Calculated properties

Task: estimate the RPBE on rescaled r²SCAN geometries result for O trapped at a vacancy in Ta in Im-3m (O next to 5 Ta, including the vacancy's formation, O taken from H2O with release of H2) (remark: not checked against measurements).
Answer: solution energy E_sol excluding zero-point energy 1.05 eV and impurity solution energy after r2SCAN zero-point correction 0.84 eV

Q: What does optB86b-vdW on r²SCAN geometries give for a Mn-for-Ti substitution in titanium nitride TiN in Fm-3m (Δμi ≤ 0 and vacancy E_f ≥ 0 as the only bounds on the rich limits, no limits from other compounds) (remark: not checked against measurements)?
A: The dissolution energy of Mn from bulk Mn (Ti-rich) is 2.53 eV and the dissolution energy of Mn from bulk Mn (N-rich) is 0.02 eV.

Task: estimate the HSE06 on r²SCAN geometries result for interstitial In in amorphous SiOCN containing 11% H (charge q = +3, EF − E_VBM = Eg/2, mean of the per-cell minimum-energy sites) (remark: not checked against measurements; the glass is a bond-switching model; the glass settled further in some cells).
Answer: solution energy referenced to the isolated In atom 4.32 eV

Task: estimate the rev-vdW-DF2 on r²SCAN+rVV10 geometries result for one triplet O2 molecule in amorphous carbon-doped silicon oxide (SiCOH) with a methyl/Si molar ratio of one third (represented by Si30C10O55H30) (at the minimum-energy site of one simulation cell, centre 2.93 Å from the closest atom of the guest-free glass, closest contact O···H = 2.85 Å) (remark: not checked against measurements; the glass is a bond-switching model; the search can miss sites where the gas takes an electron or reacts).
Answer: solution energy E_sol (gas-phase reference, negative = bound) -0.22 eV